DFT results

HSE06 predicts that Mg3NiO4 (R-3m) (remark: the magnetic order is undecided) has a net magnetic moment μ of 0.25 μB/atom.